Compound & Space group & System & Method & Remark & Result \\
\hline
2H-WS2 & P63/mmc & Cl on S's site, in the growth that favours it most, with chemical potentials relative to the elements of -1.42 eV for Cl and -1.37 eV for S & r²SCAN+rVV10 with HSE06 band edges & not checked against measurements & E_f(q = +1, EF = E_VBM) 0.43 eV; E_f(q = 0, EF = E_VBM) 1.57 eV; E_f(q = -1, EF = E_VBM) 3.10 eV; formation energy ΔEf with the Fermi level at the center of the bandgap 1.22 eV \\
Mo₅Si₃ & I4/mcm & exchange of a host Mo atom with a neighboring Mo vacancy, Mo(4b) → Mo(4b) jump between equivalent sites, d = 2.45 Å, fractional displacement (0, 0, -0.5) & LAK + a wind-force scattering model & the same calculation in r2SCAN missed its lab check; its sign is often wrong in transition metals & electromigration wind-force coefficient K, Z*_wind × ρ, with j parallel to the jump vector (negative = force in the direction of electron flow) -176 uOhm cm \\
solid Ga2(C5H10N)2H4 (C5H10N has SMILES C1CC[N-]CC1) & - & molecular crystal, space group P21/c, 2 formula units per primitive cell & rev-vdW-DF2 & this method missed its lab check on differences between like compounds; melting and decomposition are ignored; this method overstates metal-organics' vapor pressures, on average over tenfold; this functional's sublimation energies depend on the pseudopotentials & base-10 logarithm of the vapor pressure in Pa at 25 °C -1.3; base-10 logarithm of the vapor pressure in Pa at 50 °C 0.0; base-10 logarithm of the vapor pressure in Pa at 100 °C 2.2; base-10 logarithm of the vapor pressure in Pa at 150 °C 3.7; subl. temp. (VP = 1 mmHg) 372 K \\
ZrO₂ + 6.25 at.% Ga (cation basis), orthorhombic Pbca, antipolar, with 1.56% of O sites empty to balance the dopant charge & - & fully relaxed, single Zr₃₀Ga₂O₆₃ SQS & r²SCAN+rVV10 & - & average Bader charge per Ga atom 2.00 e; average Bader charge per Zr atom 2.69 e; average Bader charge per O atom -1.34 e \\
beta-Si₃N₄ & - & C_{Si}-Al_{Si} complex, charge 0, spin 1/2, about C1 symmetry, nucleus: Al with 4 N at 1.81 to 1.93 Å, part of the defect, 3.33 Å from the atom with the most spin & DD-PBE0 on HSE06 geometries & - & quadrupole coupling constant CQ(²⁷Al) 5.64 MHz; Voronoi spin population of the atom -0.001 electrons \\
SiSiSi adsorbed on Rh(211) & - & - & RPBE//rev-vdW-DF2 & the same calculation in rev-vdW-DF2 missed its lab check; an adsorbate's atoms are at most weakly bonded to each other & formation energy referenced to gas-phase SiH₄ and H₂ -5.71 eV \\
ZrO₂:Sc (Pca2₁, 6.25% cation-site substitution, 1.56% of O sites vacant for charge balance) & - & (111) layer strained biaxially by -2%, random alloy modelled by a single Zr₃₀Sc₂O₆₃ SQS, no domain walls, long axis as 1 and polarization direction as 3, fluorite taken as the nonpolar reference & DFT (LDA) & not checked against measurements & piezoelectric tensor component e33 -2.14 C/m2; piezoelectric tensor component e31 -0.49 C/m2; piezoelectric tensor component e32 -1.81 C/m2; piezoelectric tensor component e15 -0.05 C/m2; piezoelectric tensor component e24 0.81 C/m2 \\
InGaZnO₄ (amorphous, quench rate = 270 K/ps) & - & nearest metal to an H on metal at interstitial H (charge -1) & r²SCAN ΔSCF & not checked against measurements; a learned potential made the glass; without the cell's charged background, about 0.2 eV higher per unit of positive charge; some sites include a lasting rearrangement of the glass; most sites probably have a lower form & lower end of the range of In 3d binding-energy shifts ΔEb at 6 In sites (zero at the In mean of the film without defects) -0.63 eV; In 3d binding energy minus its mean over In atoms in the defect-free film, highest of 6 sites where the atom in question is In 0.22 eV \\
amorphous Hf2Si2O5N2 & - & reaction Si-N + NH3 → Si-NH2 + H-N of one molecule with one Si-N bond, at one 1.69 Å bond picked as typical, with the attacked Si bonded to 2 O and 2 N, and the leaving N to 3 Si at angles of 120° and 151° to the bond & r²SCAN+rVV10 & a learned potential made the glass; other bonds change too; the attacked bond doesn't fully break & ZPE(TS) − ZPE(free gas) − ZPE(empty glass) 0.03 eV; ΔE_ZPE for the reaction (starting from the free gas and the empty glass) 0.19 eV \\
5-layer stack of MoS2 in AbA CaC AbA BaB AbA stacking & - & registry given bottom first, anions in caps & rev-vdW-DF2 with spin-orbit coupling & not checked against measurements & electrostatic potential offset of layer 2 relative to layer 1 (averaged over each layer's atoms, layers labelled from the bottom) 70.1 mV; electrostatic potential offset of layer 3 relative to layer 2 (averaged over each layer's atoms, layers labelled from the bottom) -62.0 mV; electrostatic potential offset of layer 4 relative to layer 3 (averaged over each layer's atoms, layers labelled from the bottom) -1.7 mV; electrostatic potential offset of layer 5 relative to layer 4 (averaged over each layer's atoms, layers labelled from the bottom) -8.7 mV \\
clean Si-Co-Si trilayer-terminated CoSi₂(111) & - & surface Co atom (bonded to 7 Si, and to Si of the adsorbate; 0.6 Å below the adsorbate-free surface's top heavy atom) beside intact adsorbed SiH2, 0.91 nm⁻² coverage & r²SCAN ΔSCF on r²SCAN+rVV10 geometries & its lab check passed, but had no case like this & Co 2p3/2 relative binding energy (substrate line set to zero) -0.11 eV; Co 2p3/2 BE shift from the substrate line (initial-state part only) 0.00 eV; relaxation contribution to the Co 2p3/2 chemical shift with respect to the substrate peak -0.11 eV \\
w-AlN & - & Ce_{Al}, net charge +1 e & DFT (r2SCAN) & - & distance of the cerium atom from its nominal lattice position 0.06 angstrom \\
SiO2 & - & recoiling O atom, α-quartz structure, bonded to 2 Si, 180-atom cell at 0 K, kicked along [-0.02 0.02 0.01 -1], 43° from pointing at a bonded neighbour, on a line that passes 1.1 Å from the Si atom 1.2 Å ahead & r²SCAN molecular dynamics & this method missed its lab check in oxides; from the kinematics of one head-on collision with a free atom & kinematic threshold energy Eth of incident H ions for any lasting lattice damage 96.8 eV; kinematic threshold energy Eth of incident He ions for any lasting lattice damage 33.7 eV; kinematic threshold energy Eth of incident B ions for any lasting lattice damage 22.4 eV; kinematic threshold energy Eth of incident F ions for any lasting lattice damage 21.8 eV; kinematic threshold energy Eth of incident Ar ions for any lasting lattice damage 26.4 eV; kinematic threshold energy Eth of incident As ions for any lasting lattice damage 37.2 eV \\
LaScO₃ perovskite & - & cell and ions fully relaxed at 0 GPa, Pnma & r²SCAN+rVV10 & not checked against measurements & mean lanthanum–ligand distance 2.518 angstrom; La effective coordination number 6.6; mean scandium–ligand distance 2.098 angstrom; Sc effective coordination number 6 \\
the reaction SiCl3OC(CH3)(CHC(CH3)(O))* → SiCl2OC(CH3)(CHC(CH3)(O))* + Cl* on Si-terminated NiSi2(111) & - & - & optB88-vdW//rev-vdW-DF2 & not checked against measurements; a lower, chelated state may have been missed & ΔrE for separately adsorbed species -1.00 eV \\
Cu & Fm-3m & freestanding 0.72-nm-thick (100)-oriented thin film, thickness: 4 atomic layers, adsorbate: N (ordered, top side only), coverage: 7.8 atoms/nm² & DFT (r2SCAN) & the adsorbed layer is unstable against desorbing as molecules & vertical distance of nitrogen above the slab's uppermost atom 0.20 angstrom; d_min(N_ads–Cu) 1.80 angstrom \\
amorphous Ga-Zn mixed oxide with a molar Ga-to-Zn ratio of 1:2 & - & Ga atom (neighbours O at 1.79, 1.83, 1.92 and 1.93 Å; nearest metal Zn at 2.93 Å; 2.41 Å from the defect) at interstitial H (charge +1; as a hydroxyl; nearest metals Ga at 2.4 Å, Zn at 2.5 Å, Zn at 2.6 Å, Ga at 2.8 Å and Zn at 3.1 Å) & DFT (r2SCAN) & not checked against measurements; a learned potential made the glass; without the cell's charged background, about 0.2 eV higher per unit of positive charge; with the core hole its sign may differ & initial-state gallium 1s core-electron binding energy minus its mean value in the film without defects 0.40 eV; Ga 1s binding energy shift in the initial-state approximation, relative to the same atom without the defect 0.66 eV \\
CHCHC* + CH* formation from CHCHCHC* on the (210) plane of HfSi with a terminating Si layer (unit cell edges b < c < a) & - & - & harmonic transition-state theory on optB88-vdW//rev-vdW-DF2 & the same calculation in rev-vdW-DF2 missed its lab check on barriers & log10 of the rate constant of the forward reaction in s⁻¹ at 200 °C 0.1; log10 of the rate constant of the forward reaction in s⁻¹ at 300 °C 2.4; log10 of the rate constant of the forward reaction in s⁻¹ at 400 °C 4.0; log10 of the reverse rate constant in s⁻¹ at 300 °C, per site at unit coverages 3.3 \\
surface reaction cyclo[CCHCH₂CHCHCH](ads) → cyclo[CCHCHCHCHCH](ads) + H(ads) on Co(0001) & - & - & rev-vdW-DF2 & - & stretched C-H bond length in the TS geometry (bond breaking) 1.41 angstrom; magnitude of the imaginary frequency at the transition state in the rigid-slab approximation 807 cm^-1; net Bader charge on the adsorbate in the activated complex -0.88 e; ΔZPE‡ (forward) -0.17 eV \\
wet-etch step in which aqueous HF₂⁻ breaks the Si-O bond of the SiO₂ cluster model Si(OH)₃-OSi(OH)₃ & - & explicit solvation by 4 further H2O, 1 mol dm⁻³ etchant, by an associative mechanism & B3LYP-D4/C-PCM & this method missed its lab check & Gibbs energy change at 25 °C on going from the structure at the foot of the ωB97M-V barrier to the one at its top 51.2 kJ/mol \\
the reaction CHCHCHC* → CCHCHC* + H* on Ru(0001) & - & - & optB88-vdW//rev-vdW-DF2 & the same calculation in rev-vdW-DF2 missed its lab check & activation energy (Ea) relative to the adsorbed reactant state 0.35 eV \\
SiH2(NEt2)2 adsorbed on fluorinated monoclinic ZrO2(-111), with 18.0 F per nm² & - & coverage 0.75 × 10¹⁴ cm⁻², molecular state & rev-vdW-DF2//r²SCAN+rVV10 & not checked against measurements; the surface is metastable, as it has a lower form; a bond of the surface opens & Ead (negative values indicate attraction to the surface) -0.88 eV \\
amorphous phase of In-Ga-Zn-O with 1:4:1 cation stoichiometry & - & Ga atom (neighbours O at 1.88, 1.95, 1.96 and 2.17 Å; H at 1.58 Å; nearest metal Ga at 3.06 Å; 1.58 Å from the defect) at an O vacancy holding one H (charge +1; as H on metal; the missing O was bonded to 1 In and 2 Ga; nearest metals Ga at 1.9 Å, In at 2.5 Å, Ga at 2.9 Å, Ga at 2.9 Å and Ga at 3.3 Å) & r²SCAN ΔSCF & not checked against measurements; a learned potential made the glass; without the cell's charged background, about 0.2 eV higher per unit of positive charge & gallium 2p core-level binding energy minus its mean value in the film without defects -0.29 eV \\
diffusion of C in bulk bcc Nb & - & - & DFT-PBEsol & the same calculation in r2SCAN missed its lab check & migration barrier of the interstitial C 1.44 eV \\
otherwise H-terminated 4H-SiC(0001) with bilayer steps & - & reaction PH3(g) → PH2* + H* (dissociative adsorption) at two neighbouring atoms of a step's edge (bare C and bare C), in-plane supercell area 2.62 nm² & r²SCAN+rVV10 & this method missed its lab check on barriers; a spin crossing wasn't calculated & forward reaction barrier from the adsorbed state 0.11 eV; saddle-point energy relative to the separated reactants -1.34 eV; reverse barrier height Eb,rev 2.07 eV \\
the reaction SiH3SiHSiH3* → SiH3SiH* + SiH3* on Si-terminated IrSi(011) (axes b < a < c) & - & - & harmonic transition-state theory on r²SCAN+rVV10//rev-vdW-DF2 & the same calculation in rev-vdW-DF2 missed its lab check on barriers; an adsorbate has partly split & log10 of the rate constant of the forward reaction in s⁻¹ at 200 °C 8.9; log10 of the rate constant of the forward reaction in s⁻¹ at 300 °C 9.5; log10 of the rate constant of the forward reaction in s⁻¹ at 400 °C 9.9 \\
the sixth intermediate in the aqueous cleavage of the Si-N bond of Si(NH2)2F-N(SiH3)2 (a cluster model of silicon nitride) by water & - & 3 further explicit waters, in pure water, associative path; at this point: adduct & B3LYP-D4/C-PCM & - & interatomic distance r(Si-N) for the bond to the departing group 2.089 angstrom \\
Si(100)-(2×1), with one Cl on each dimer atom & - & one impact of a neutral 50 eV Ar atom, incident along the normal, on a line that passes 1.91 Å from Si 1.2 Å below the top and 0.14 Å from Si 2.5 Å below the top, slab at 0 K, at the moment of the greatest force on the projectile & r²SCAN+rVV10 on r²SCAN geometries & not checked against measurements; one trajectory, not a mean & relative potential energy (reference: substrate at rest, projectile far from the surface) 24.32 eV \\
NH₂ adsorbed on the clean NiAl(110) surface & - & coverage 1.08 × 10¹⁴ cm⁻², molecular state & RPBE & - & shortest N(adsorbate)-Al(surface) bond length 1.93 angstrom \\
fragmentation of an isolated GeCl(OH) molecule into GeCl⁻ and OH upon electron attachment & - & - & B2GP-PLYP-D3(BJ)//ωB97X-D3(BJ) & not checked against measurements & thermochemical threshold Eth(0 K) 3.21 eV \\
GeO₂ glass & - & reaction Ge-O + HF → Ge-F + H-O of one molecule with one Ge-O bond, one bond selected for low ETS, r = 1.73 Å, CN(attacked Ge) = 4 O, CN(leaving O) = 2 Ge, θ(Ge–O–Ge) = 130° & PBE0-D3(BJ) on r²SCAN+rVV10 geometries & the same calculation in r2SCAN+rVV10 missed its lab check on reaction energies; a learned potential made the glass; other bonds change too; the attacked bond doesn't fully break & energy change on reaction, starting from the free gas and the gas-free glass (negative when favoured) -0.07 eV \\
Al-terminated θ-CuAl2(110) / 4 atomic planes of hcp Ru(0001) / Al-terminated θ-CuAl2(110) junction & - & bottom-to-top order, commensurate at 1:3:1 surface unit cells, ≤3.1% strain, close-packed directions aligned & r²SCAN + Landauer transport & this method missed its lab check on sharp joins of pure metals; an idealized interface; may not be converged & specific resistance (resistance × area) 2.23 fΩ m²; average electron reflection coefficient 66.6 %; Landauer conductance per unit area 0.2990 ×10¹⁵ S/m² \\